Experiment gives Mo (Im-3m) a bulk modulus of 261 GPa (bcc). Within DFT-r2SCAN, Mo in Im-3m is found to have a B0 of 275 GPa. SnSi5 in Imm2 was studied in DFT-PBEsol, where its B0 equals 82 GPa. Within SevenNet-0 (machine-learned potential), Sc3FeBC3 in #8 is found to have a B0 of 154 GPa. In the lab, Cu (Fm-3m) shows a bulk modulus of 139 GPa (extrapolated to 0 K). Within revPBE, Cu in Fm-3m is found to have a B0 of 135 GPa. Within SevenNet-0 (machine-learned potential), RuPdGeSi in #31 is found to have a B0 of 150 GPa. Li2ZnOSe in #123 was studied in MACE-MPA-0 (machine-learned potential), where its B0 equals 70 GPa. Within PET-OMat-S (machine-learned potential), CaLuScTe2Se2 in #10 is found to have a B0 of 39 GPa. Within DFT-PBEsol, BeZn2S2Se in #156 is found to have a B0 of 77 GPa.